BEEF-vdW gives monoclinic Y4GeBiTe2 in P2/m a DOS within ~0.4 eV of EF of 0.317 states/eV per atom.
SOGGA predicts that a neutral O vacancy (site 1 of 8) in HfNb2TiO8 in Pm (24-atom cell) (remark: doubtful: the average over energy may be far from the value at the Fermi level itself, and can even change the other way) has a DOS within ~0.4 eV of EF of 0.372 states/eV per atom.
r2SCAN gives tetragonal MgLaSb2 in P4/nmm a DOS within ~0.4 eV of EF of 0.431 states/eV per atom.
MS1 predicts that monoclinic La5YAs6 in C2/m has a DOS within ~0.4 eV of EF of 0.104 states/eV per atom.
HSE12 gives an Au atom occupying an Ag lattice site (AuAg) in hexagonal Ti4AgC3 in P6_3/mmc (25% Au) a DOS within ~0.4 eV of EF of 0.253 states/eV per atom.
WC gives A15 V3Al a DOS within ~0.4 eV of EF of 1.529 states/eV per atom.
mBEEF gives a Sc atom occupying an Al lattice site (ScAl) in tetragonal Pt3Al in P4/mbm (1 in 8) a DOS within ~0.4 eV of EF of 0.543 states/eV per atom.
PBEsol gives a Mn atom occupying a Ti lattice site (MnTi) (3-fold site) in rhombohedral Ti8CN4 in R-3m (1 in 16) a DOS within ~0.4 eV of EF of 0.566 states/eV per atom, a spin polarisation near the Fermi level of -0.51 %, a total spin moment per cell of 2.054 μB and a maximum site-projected spin moment of 2.072 μB.
rev-vdW-DF2 gives trigonal YCu2As2 in P-3m1 a DOS within ~0.4 eV of EF of 0.444 states/eV per atom.
PBEsol predicts that a Cd atom occupying a Ga lattice site (CdGa) in orthorhombic La2GaTe in Cmcm (1 in 8) has a DOS within ~0.4 eV of EF of 0.848 states/eV per atom.
vdW-DF3-opt1 gives Ti4AuInN2 in P-6m2 a DOS within ~0.4 eV of EF of 0.561 states/eV per atom.
HSE06 gives a Cd atom occupying a Sn lattice site (CdSn) in Hf3C2Sn MAX phase (1 in 6) a DOS within ~0.4 eV of EF of 0.199 states/eV per atom.
PBEsol predicts that the neutral Ag vacancy (VAg) in monoclinic AgSn2InTe4 in P2/m (32-atom cell) has a DOS within ~0.4 eV of EF of 0.388 states/eV per atom.
GFN1-xTB (tight binding) gives a neutral S vacancy (site 4 of 5) in TiMo3S5Se3 in Cm (24-atom cell) (remark: doubtful: it relaxed to a cell whose proportions differ from the given one's by over 8%) a DOS within ~0.4 eV of EF of 0.478 states/eV per atom.
LDA gives rhombohedral LaFe2Si in R3m a DOS within ~0.4 eV of EF of 0.982 states/eV per atom, a spin polarisation near the Fermi level of 3.85 % and a maximum site-projected spin moment of 1.966 μB.
LDA gives a neutral Sn vacancy (site 1 of 5) in Au6AgSn5 in Pm (24-atom cell) a DOS within ~0.4 eV of EF of 0.368 states/eV per atom.
r2SCAN+SOC gives a neutral Ag vacancy (next to 2 Ag, 6 In and 2 Sn) in Ag3In5Sn in Cm (27-atom cell) a DOS within ~0.4 eV of EF of 0.390 states/eV per atom.
PBEsol gives B2 IrAl a DOS within ~0.4 eV of EF of 0.362 states/eV per atom.
r2SCAN+SOC gives Pb substituting for Sc in AlB2-type ScB2 in P6/mmm (12.5% Pb) a DOS within ~0.4 eV of EF of 0.297 states/eV per atom.
r2SCAN gives a Co atom occupying a Ni lattice site (CoNi) (site 3 of 5) in tetragonal Ni12AlAs3 in P4/mmm (4.17% Co) a DOS within ~0.4 eV of EF of 0.759 states/eV per atom.
LDA gives orthorhombic NbFeP in Pnma a DOS within ~0.4 eV of EF of 0.505 states/eV per atom.
HSE12s gives ZrS in P4/nmm a DOS within ~0.4 eV of EF of 0.505 states/eV per atom.
PBEsol gives the neutral Mo vacancy (VMo) (site 3 of 3) in tetragonal NbMo11Al4 in I-42m (32-atom cell) a DOS within ~0.4 eV of EF of 0.552 states/eV per atom.
r2SCAN predicts that tetragonal Ca2Au3InAl4 in P-4m2 has a DOS within ~0.4 eV of EF of 0.395 states/eV per atom.